Task: estimate the LAK on r²SCAN geometries result for a Ga atom (bonded to 4 O; to 5 O without the defect; 2.09 Å from the defect) at an O vacancy holding two H (charge +2; as one H on metal and a hydroxyl; the missing O was bonded to 1 In and 2 Ga; nearest metals Ga at 1.9 Å, Ga at 2.1 Å, In at 2.3 Å, Zn at 2.9 Å and Zn at 3.1 Å) in InGaZnO$_4$ with an amorphous structure (remark: such values missed their lab check; a learned potential made the glass; includes a lasting rearrangement of the glass).
Answer: quadrupole coupling C_Q of ⁷¹Ga 20.2 MHz

Q: What does HSE06 on r²SCAN geometries give for a Ga atom (bonded to 5 O at 1.85 to 2.11 Å) in Ga$_2$O$_3$ with an amorphous structure (defect-free, melt-quenched sample 1) (remark: such values missed their lab check; a learned potential made the glass)?
A: The quadrupole coupling C_Q of ⁷¹Ga is -21.6 MHz.

Q: What does HSE06 on r²SCAN geometries give for a Ga atom (bonded to 4 O; 2.75 Å from the defect) at interstitial H (charge +1; as a hydroxyl; nearest metals Zn at 2.3 Å, Zn at 2.5 Å, Zn at 2.5 Å, In at 2.6 Å and Ga at 2.7 Å) in amorphous In-Ga-Zn-O (In:Ga:Zn = 1:1:4) (remark: such values missed their lab check; a learned potential made the glass)?
A: The quadrupole coupling C_Q of ⁷¹Ga is -15.9 MHz.